First-principles data

Formula, Space group, Theory, "Electrical resistivity due to phonon scattering at room temperature in the direction of highest conductivity, calculated with r²SCAN [μΩ cm]", Maximum-to-minimum directional resistivity ratio from the r²SCAN functional, "Phonon contribution to the resistivity at 77 K (Ziman formula, r2SCAN meta-GGA) [μΩ cm]", Temperature coefficient of the phonon-limited resistivity at room temperature in r2SCAN [% per K], Drude relaxation time at room temperature (r2SCAN) [fs], Unscreened plasma frequency ωp from the r²SCAN functional [eV]
trigonal Zr₃Ta₈C₇, P-3m1, r²SCAN, 14.70, 1.46, 1.80, 0.448, 22.6, 3.63
WC-type MoC, -, r²SCAN, 7.80, 1.30, 0.33, 0.542, 33.3, 4.17